[transition-state theory on r2SCAN+rVV10 (no better than guessing on published processes)] W(110) (clean) vs. a-SiO2 (4.1 OH nm⁻²), initial uptake of methoxo(methyl)bis(methylcyclopentadienyl)hafnium after the inhibitor trimethoxy(propyl)silane (100 Pa; a full layer wherever it stays), precursor at 10 Pa (remark: this method missed its lab check on sticking probabilities; first steps on ideal surfaces, not a film's selectivity; one patch of a glass that a learned potential made; the reference surface relaxed to a lower form; the slab has a lower form; this approach missed its lab check on selectivity): log10 of the uptake rate on W(110) over that on SiO2 (150 °C) = -16.4